Relaxed structures from a DFT study of the etch step CF4(g) → CF3 (on 3 W) + F (on 1 W) (CF4 breaking its C-F bond) on bare WC(0001), ending in W

They can include metastable forms and reference structures, such as a clean host or a free molecule. Learned potentials proposed many of the starting structures, and made any amorphous part.

A slab (C37F4W48), relaxed in r2SCAN+rVV10 with the first 36 atoms held:
89
Lattice="10.0706 0 0 -5.0353 8.7213 0 0 0 27.5" pbc="T T F"
W 0 0 6
W 5.035 0 6
W 2.518 1.454 6
W 7.553 1.454 6
W 0 2.907 6
W 5.035 2.907 6
W -2.518 4.361 6
W 2.518 4.361 6
W 0 5.814 6
W 5.035 5.814 6
W -2.518 7.268 6
W 2.518 7.268 6
C 1.679 0 7.416
C 6.714 0 7.416
C -0.839 1.454 7.416
C 4.196 1.454 7.416
C 1.679 2.907 7.416
C 6.714 2.907 7.416
C -0.839 4.361 7.416
C 4.196 4.361 7.416
C -3.357 5.814 7.416
C 1.679 5.814 7.416
C -0.839 7.268 7.416
C 4.196 7.268 7.416
W 0 0 8.833
W 5.035 0 8.833
W 2.518 1.454 8.833
W 7.553 1.454 8.833
W 0 2.907 8.833
W 5.035 2.907 8.833
W -2.518 4.361 8.833
W 2.518 4.361 8.833
W 0 5.814 8.833
W 5.035 5.814 8.833
W -2.518 7.268 8.833
W 2.518 7.268 8.833
C 1.679 0 10.253
C 6.714 0 10.253
C -0.839 1.454 10.253
C 4.196 1.453 10.253
C 1.679 2.907 10.253
C 6.714 2.907 10.253
C -0.839 4.361 10.253
C 4.196 4.361 10.253
C -3.357 5.814 10.253
C 1.678 5.814 10.253
C -0.839 7.268 10.253
C 4.196 7.268 10.253
W 0 0 11.669
W 5.035 0 11.67
W 2.518 1.453 11.67
W 7.553 1.453 11.67
W 0 2.907 11.67
W 5.035 2.907 11.669
W -2.518 4.361 11.669
W 2.518 4.361 11.67
W 0 5.814 11.669
W 5.035 5.814 11.67
W -2.518 7.268 11.67
W 2.518 7.268 11.67
C 1.679 0 13.104
C 6.713 0 13.104
C -0.839 1.453 13.104
C 4.196 1.453 13.104
C 1.678 2.907 13.104
C 6.714 2.907 13.104
C -0.84 4.36 13.104
C 4.196 4.361 13.104
C -3.357 5.814 13.104
C 1.678 5.815 13.104
C -0.839 7.268 13.104
C 4.196 7.268 13.104
W 0 0 14.459
W 5.035 0 14.461
W 2.517 1.454 14.46
W 7.553 1.454 14.459
W 0 2.907 14.46
W 5.035 2.907 14.458
W -2.518 4.36 14.46
W 2.518 4.361 14.459
W 0 5.814 14.458
W 5.035 5.814 14.46
W -2.518 7.267 14.46
W 2.518 7.268 14.459
F -2.229 7.589 17.826
F -0.375 8.709 17.787
F 2.764 1.032 17.874
C -1.611 8.675 18.269
F -1.565 8.646 19.589

A slab (C37F4W48), relaxed in r2SCAN+rVV10 with the first 36 atoms held:
89
Lattice="10.0706 0 0 -5.0353 8.7213 0 0 0 27.5" pbc="T T F"
W 0 0 6
W 5.035 0 6
W 2.518 1.454 6
W 7.553 1.454 6
W 0 2.907 6
W 5.035 2.907 6
W -2.518 4.361 6
W 2.518 4.361 6
W 0 5.814 6
W 5.035 5.814 6
W -2.518 7.268 6
W 2.518 7.268 6
C 1.679 0 7.416
C 6.714 0 7.416
C -0.839 1.454 7.416
C 4.196 1.454 7.416
C 1.679 2.907 7.416
C 6.714 2.907 7.416
C -0.839 4.361 7.416
C 4.196 4.361 7.416
C -3.357 5.814 7.416
C 1.679 5.814 7.416
C -0.839 7.268 7.416
C 4.196 7.268 7.416
W 0 0 8.833
W 5.035 0 8.833
W 2.518 1.454 8.833
W 7.553 1.454 8.833
W 0 2.907 8.833
W 5.035 2.907 8.833
W -2.518 4.361 8.833
W 2.518 4.361 8.833
W 0 5.814 8.833
W 5.035 5.814 8.833
W -2.518 7.268 8.833
W 2.518 7.268 8.833
C 1.677 0 10.253
C 6.715 0.004 10.257
C -0.841 1.455 10.263
C 4.195 1.454 10.254
C 1.674 2.907 10.256
C 6.715 2.904 10.263
C -0.839 4.358 10.255
C 4.197 4.358 10.252
C -3.356 5.812 10.253
C 1.679 5.815 10.252
C -0.837 7.27 10.253
C 4.198 7.269 10.254
W -0.001 0 11.67
W 5.038 0.005 11.667
W 2.512 1.455 11.665
W 7.555 1.453 11.687
W -0.005 2.906 11.679
W 5.032 2.906 11.668
W -2.515 4.361 11.671
W 2.515 4.36 11.661
W 0.002 5.815 11.662
W 5.038 5.81 11.664
W -2.516 7.268 11.66
W 2.521 7.269 11.664
C 4.188 1.457 13.103
C 1.662 2.91 13.106
C 6.715 2.912 13.122
C -0.837 4.36 13.113
C 4.194 4.357 13.099
C -3.352 5.812 13.097
C 1.681 5.817 13.093
C -0.835 7.271 13.092
C 4.201 7.268 13.098
C -3.368 8.718 13.102
C 1.688 8.716 13.118
C -0.832 1.45 13.151
W 2.537 1.45 14.447
W 2.529 4.361 14.442
W 0.002 5.82 14.442
W 5.021 5.827 14.443
W 2.509 7.25 14.443
W -2.516 7.262 14.439
W 7.552 1.416 14.539
W 0.036 2.945 14.505
W 5 2.915 14.463
W -2.503 4.413 14.459
W -5.005 8.682 14.479
W -0.012 8.695 14.454
F 6.651 2.985 15.856
C 8.678 1.316 16.504
F 9.651 0.302 16.707
F -0.541 2.48 16.693
F 7.954 1.295 17.61
